DFT-r2SCAN gives aluminum arsenide (F-43m) (under a constant hydrostatic pressure of 8 GPa, in tension along [100], other stresses relaxed, stress and strain counted from the hydrostatic state) an effective elastic modulus of the slowest sound wave at tensile strain ε = 17.5% of 3.2 GPa and an effective elastic modulus of the slowest sound wave at tensile strain ε = 20% of 0.7 GPa.

DFT-r2SCAN gives ruthenium monosilicide (Pm-3m) (in shear on (123) along [-1-11], other stresses relaxed) (remark: past the first instability in r2SCAN) a lowest Christoffel eigenvalue ρv² over all propagation directions at 17.5% shear strain of 14.3 GPa.

DFT-r2SCAN gives trinickel silicide (Pm-3m) (L12 structure, in tension along [110], other stresses relaxed) (remark: past the first instability in r2SCAN) an effective elastic modulus of the slowest sound wave at tensile strain ε = 5% of 54.8 GPa and an effective elastic modulus of the slowest sound wave at tensile strain ε = 8.1% of 17.3 GPa.

DFT-r2SCAN gives NbAl3 (I4/mmm) (D022 structure, in hydrostatic tension) an effective elastic constant of the slowest sound wave at a mean linear strain of 12% of 25.3 GPa.

DFT-r2SCAN gives nickel disilicide (Fm-3m) (fluorite-type structure, in tension along [100], other stresses relaxed) an effective elastic modulus of the slowest sound wave at tensile strain ε = 35% of 13.0 GPa and an effective elastic modulus of the slowest sound wave at tensile strain ε = 37.5% of 1.0 GPa.

DFT-r2SCAN predicts that tungsten carbide (P-6m2) (WC-type structure, in biaxial tension in (10-10), equal strains in the plane, free along its normal) (remark: past the first instability in r2SCAN) has a minimum acoustic tensor eigenvalue ρv² under 12% biaxial strain of -322.0 GPa and a minimum acoustic tensor eigenvalue ρv² under 14% biaxial strain of -225.3 GPa.

DFT-r2SCAN gives Os (P63/mmc) (in tension along [10-10], other stresses relaxed) an effective elastic modulus of the slowest sound wave at tensile strain ε = 10% of 114.4 GPa and an effective elastic modulus of the slowest sound wave at tensile strain ε = 12.5% of 78.9 GPa.

DFT-r2SCAN predicts that magnesium fluoride (P42/mnm) (rutile-type structure, in tension along [001], other stresses relaxed) (remark: past the first instability in r2SCAN) has an effective elastic modulus of the slowest sound wave at tensile strain ε = 20% of 10.4 GPa, an effective elastic modulus of the slowest sound wave at tensile strain ε = 22.5% of -9.9 GPa and an effective elastic modulus of the slowest sound wave at tensile strain ε = 25% of -44.0 GPa.

r2SCAN+rVV10 gives tungsten disulphide (P63/mmc) (2H polytype, in tension along [0001], other stresses relaxed) an effective elastic modulus of the slowest sound wave at tensile strain ε = 7.5% of 3.9 GPa.

DFT-r2SCAN predicts that cadmium selenide (P63mc) (wurtzite structure, in tension along [0001], other stresses relaxed) has an effective elastic modulus of the slowest sound wave at tensile strain ε = 15% of 6.9 GPa.

DFT-r2SCAN predicts that ruthenium metal (Fm-3m) (in shear on (001) along [110], other stresses relaxed) (remark: past the first instability in r2SCAN) has a lowest Christoffel eigenvalue ρv² over all propagation directions at 7% shear strain of 103.0 GPa, a lowest Christoffel eigenvalue ρv² over all propagation directions at 14% shear strain of 83.4 GPa and a lowest Christoffel eigenvalue ρv² over all propagation directions at 21% shear strain of 10.9 GPa.

DFT-r2SCAN predicts that titanium disilicide (Fddd) (C54 structure, axes b < a < c, in uniaxial strain normal to (010), lateral lattice held) has an effective elastic modulus of the slowest sound wave at tensile strain ε = 12% of 48.4 GPa and an effective elastic modulus of the slowest sound wave at tensile strain ε = 15% of 32.5 GPa.